Simulation summary

HSE06 gives silver replacing silicon in zinc-blende SiC a zero phonon line (hole capture at charge -1) of 1.58 eV, a relaxation energy (hole capture at charge -1) of 0.27 eV, a mean phonon energy (hole capture at charge -1) of 84 meV, a lower bound on the Huang Rhys factor (hole capture at charge -1) of 3.2, a classical barrier to nonradiative capture (hole capture at charge -1) of 1.64 eV and an emission peak if radiative (hole capture at charge -1) of 1.32 eV. r²SCAN with HSE06 band edges gives an interstitial carbon atom in ZrO$_{2}$ (space group P4$_{2}$/nmc, no. 137) (remark: a lower state may be missing) a zero phonon line (hole capture at charge 0) of 3.67 eV, a relaxation energy (hole capture at charge 0) of 1.45 eV and an emission width at 300 K (hole capture at charge 0) of 0.75 eV.